First-principles data

TiCu4 (Pnma), (100) surface, 6.7 Å film
functional: r2SCAN+D3(BJ)
electron work function: 4.3 eV

Pd2Au3Sn2 (C2/m), (010) surface, 7.0 Å film
functional: HSE12s
electron work function: 4.3 eV